Computed values

- Li5Ni7O12 (lithium nickel oxide) (C2): r2SCAN volume per atom 8.4 Å³/atom
- Cs2Ag2ZrTe4 (cesium silver zirconium telluride) (C222), (010) surface: r2SCAN+D3 E_vac − E_VBM (semilocal DFT) 2.46 eV, E_vac − E_CBM (semilocal DFT) 0.82 eV
- Lu4Al2O9 (P21/c), interstitial F: r2SCAN change in cell volume induced by one extra fluorine atom 2.1 Å^3, change in total magnetic moment of the cell on adding one F atom 1 Bohr magnetons
- intermetallic MgCuAl2 (Cmcm): r2SCAN magnetic moment per atom 0.00 μB per atom